Simulation summary

| compound | space group | case | theory | specific surface energy [J/m^2] |
|---|---|---|---|---|
| monoclinic Hg2 O1 Rb4 | C2/m | (010) facet, d_slab = 10.6 Å | r2SCAN+D3(BJ)-ATM | 0.25 |